r2SCAN+rVV10 shifted to the HSE06 gap predicts that HoPSeS3 (P-1) (remark: 4f levels left out) has a computed optical absorption onset relative to Eg of 0.17 eV, a photon energy hν at the 10 per micron onset of direct absorption of 3.63 eV, an absorption coefficient at 589 nm from direct transitions of 0.00 per μm and a limiting efficiency of a 0.5-micrometre-thick solar cell based on the direct absorption spectrum of 8.4 %.
DFT (r2SCAN) predicts that RuNb₃B₇ (Cmcm) has a resistivity × MFP, worst axis of 21.7 ×10⁻¹⁶ Ω m².
DFT (r2SCAN) predicts that Sn₂ZnBeAs₄ (I4̄2m) has an average Be Bader charge of 1.57 e, an average Zn Bader charge of 0.58 e, an average Sn Bader charge of 0.82 e and an average As Bader charge of -0.95 e.
r2SCAN shifted to the HSE06 gap gives Li2BaSiS4 (I-42m) a photon energy hν at the 1 per micron onset of direct absorption of 4.81 eV, a computed optical absorption onset relative to Eg of 1.11 eV, a photon energy hν at the 10 per micron onset of direct absorption of 4.98 eV, an absorption coefficient at 589 nm from direct transitions of 0.00 per μm and a limiting efficiency of a 0.5-micrometre-thick solar cell based on the direct absorption spectrum of 0.0 %.
r2SCAN+U gives UEu₂F₈ (I4/mmm) a net magnetization of 1.45 μ_B/atom.
r2SCAN+rVV10 predicts that CrSbSe₃ (chromium antimony triselenide) (Pnma) has a stiffness coefficient c11 of 56.0 GPa, a stiffness coefficient c12 of 31.9 GPa, a stiffness coefficient c13 of 26.4 GPa, a stiffness coefficient c22 of 110 GPa, a stiffness coefficient c23 of 22.5 GPa and a stiffness coefficient c33 of 60.0 GPa.
r2SCAN+rVV10 gives Cd₂P₂Se₆ (cadmium phosphorus triselenide) (R3̄) an electron effective mass m* of 0.22 m₀.
DFT (r2SCAN) predicts that TiGa₂O₅ (C2/c) has a bulk modulus of 219 GPa.
DFT (r2SCAN) predicts that GaNiFeV (F4̄3m) has a 3d-projected electron count per V site in the occupied bands of 3.9, a centre of gravity of the occupied V 3d states with respect to the Fermi energy of -2.31 eV, a 3d-projected electron count per Fe site in the occupied bands of 6.9, a centre of gravity of the occupied Fe 3d states with respect to the Fermi energy of -2.29 eV, a 3d-projected electron count per Ni site in the occupied bands of 8.8 and a centre of gravity of the occupied Ni 3d states with respect to the Fermi energy of -2.52 eV.
r2SCAN+rVV10 shifted to the HSE06 gap predicts that C18H15Cl2N3O2 (P-1) has an index of refraction at 57° to the b-axis for a wavelength of 589 nm of 1.76, a refractive index at 589 nm at 46° to the c axis of 1.82 and an index of refraction at 35° to the b-axis for a wavelength of 589 nm of 1.91.
DFT (r2SCAN) predicts that Au₂PtSc (P4mm) has a formation enthalpy of -0.77 eV per atom.
DFT (r2SCAN) predicts that BaPd2GaSn (P4/nmm) has an avg. Bader vol. (Ba) of 25.3 Å3, an avg. Bader vol. (Pd) of 23.5 Å3, an avg. Bader vol. (Ga) of 17.6 Å3 and an avg. Bader vol. (Sn) of 23.8 Å3.
hybrid DFT (HSE06) predicts that PuLa₃Rb₄O₈ (R3̄m) has a computed energy gap of 2.33 eV.
DFT (r2SCAN) predicts that ZrSc₃Li₃S₈ (R3̄m) has a cell volume per atom of 19.2 Å^3/atom.
DFT (r2SCAN) predicts that LaY2Ni4Al2 (C2/m) has a hyperbolic window width of 0.00 eV and an average imaginary part of the interband relative permittivity (800–2500 nm) of 38.
DFT (r2SCAN) gives IrRhCo (P3m1) an average Co Bader charge of 0.38 e, an average Rh Bader charge of -0.12 e and an average Ir Bader charge of -0.26 e.
DFT (r2SCAN) gives Al₂Ag₂CuCa (Cmmm) a cell volume per atom of 18.4 Å^3/atom.
DFT (r2SCAN) predicts that Ag3BiF8 (P2) has a plasma energy ħω_p of 0.20 eV, an rms band velocity at the Fermi level of 1.08 ×10⁵ m/s, a plasma frequency along the direction where it is lowest of 0.11 eV, a largest principal value of ωp of 0.28 eV, a resistivity scaling figure of merit ρλ for the best axis of 859 ×10⁻¹⁶ Ω m² and a current spin polarisation P of -100 %.
DFT (r2SCAN) predicts that Ga₃RhCa₂ (P6₃/mmc) has a modulus of rigidity of 50.6 GPa, a modulus of elasticity of 125 GPa, a transverse contraction ratio of 0.23, a calculated density of 5.72 g/cm³, a bulk modulus B of 75.5 GPa and an elastic anisotropy index Aᵁ of 0.20.
r2SCAN+rVV10 predicts that YI₂Cl (C2/m) has a m*h (3° off [101]) of 0.61 m₀, a hole effective mass along the b axis of 2.1 m₀ and a m*h (4° off [101̄]) of 2.3 m₀.
DFT (r2SCAN) gives CaPdSn3 (I4mm) a resistivity × MFP, worst axis of 27.8 ×10⁻¹⁶ Ω m².
DFT (r2SCAN) gives GaPt₃Sr₂Ge₄ (P4̄m2) a calculated density of 9.35 g/cm³.
r2SCAN+rVV10 shifted to the HSE06 gap predicts that C15H11F2NO (P-1) has an index of refraction at 28° to the b-axis for a wavelength of 589 nm of 1.71, an index of refraction at 589 nm along a principal axis tilted 40° from a of 1.86 and a refractive index at 589 nm at 43° to the c axis of 2.00.
DFT (r2SCAN) gives Zr₃HfGe₂C₂ (P3m1) an intensity reflection coefficient at 450 nm of 51 %, an intensity reflection coefficient at 550 nm of 52 %, an intensity reflection coefficient at 633 nm of 51 % and an intensity reflection coefficient at 650 nm of 51 %.
DFT (r2SCAN) gives PdNi₂B (Cmcm) a hyperbolic window width of 0.00 eV and an average imaginary part of the interband relative permittivity (800–2500 nm) of 49.
r2SCAN+rVV10 predicts that Cs3Ga2S4 (C2/c) has a centre of gravity of the occupied S 3p states with respect to the Fermi energy of -3.78 eV.
DFT (r2SCAN) gives Ni₄Mg₈B (Fd3̄m) (remark: metallic, and in good metals electrons carry most of the heat) a B/G of 1.86, a speed of longitudinal sound waves of 6.01 km/s, a vt of 3.36 km/s, a mean sound speed of 3.75 km/s, a Debye temperature of 442 K and a minimum lattice contribution to the thermal conductivity of 1.1 W m-1 K-1.
r2SCAN+rVV10 gives C₃₈H₃₀Ge₂O₂Pt (P1̄) an electron effective mass m* of 23.00 m₀.
DFT (r2SCAN) predicts that GaCoEr (Pnma) (remark: 4f moments left out) has a volume scaling exponent of the magnetic moment of 1.72 and a bulk modulus B of 84.8 GPa.
r2SCAN+rVV10 gives C₄H₆N₄O (P2₁/c) a valence-band hole effective mass at an angle of 5° to the reciprocal axis c* of 2.3 m₀, a valence-band hole effective mass at an angle of 5° to a of 3.9 m₀ and a hole effective mass along the b axis of 22 m₀.
DFT (r2SCAN) gives Mg3PtGa (P21/c) a cell volume per atom of 18.8 Å^3/atom.
GW (G0W0 from HSE06) gives SnCdCu₂Se₃S (Cm) a quasiparticle weight at the valence band maximum of 0.73 and a renormalisation factor Z at the conduction-band minimum of 0.77.